Calculated properties

## amorphous indium gallium zinc oxide with an atomic ratio of In:Ga:Zn = 1:1:4, metal with the most spin at an O vacancy (charge +1)
DFT-r2SCAN results
remark: not checked against measurements; a learned potential made the glass; this method's Ga and In couplings were 30 to 70% too small in two measured radicals; the isotropic part lacks core polarization; such forms are almost never the stable ones; some sites may ionize in a larger cell
isotropic ⁶⁹Ga hyperfine coupling (mean over 9 sites where that is Ga): 1619 MHz
isotropic ⁶⁹Ga hyperfine coupling (lowest of 9 sites where that is Ga): 949 MHz
isotropic ⁶⁹Ga hyperfine coupling (highest of 9 sites where that is Ga): 2328 MHz
scatter (1σ) of the isotropic ⁶⁹Ga hyperfine coupling (over 9 sites where that is Ga): 420 MHz